## clean W(110) surface, tris(dimethylamino)silane adsorbed, simulation cell cross-section 1.13 nm²
r2SCAN+rVV10 results
shortest distance from the molecule's N to the surface's W: 2.27 Å
elongation of the molecule's most stretched Si-N bond on adsorption: 9 %
net Bader charge of the adsorbed molecule: -0.52 e